{"formula": "RbMnOSe", "sg": "Pmmn", "xc": "DFT (r2SCAN)", "Fermi-level density of states [per eV per atom]": 0.12}